Computed values

Within RPBE on rescaled rev-vdW-DF2 geometries, the Sn_Mo defect 3.1 Å beneath the Si-terminated surface of tetragonal MoSi2(112) (remark: the same calculation in rev-vdW-DF2 missed its lab check on pure metals; metastable, as a structure with a displaced host atom lies lower) is found to have a substitutional energy of Sn at the Mo site (reference states: crystalline α-Sn and Mo) of 4.25 eV and an impurity segregation energy, E(this site) − E(same site type 5.0 Å deep) of -0.71 eV.
a single Cl_Mo defect on a site 4.0 Å under the stepped (321) surface of Mo was studied in BEEF-vdW on rescaled rev-vdW-DF2 geometries (remark: the same calculation in rev-vdW-DF2 missed its lab check on pure metals), where its Cl-for-Mo substitutional energy with μ(Cl) = E(HCl, gas) − ½E(H2, gas) and μ(Mo) = E(solid Mo) per atom equals 4.04 eV.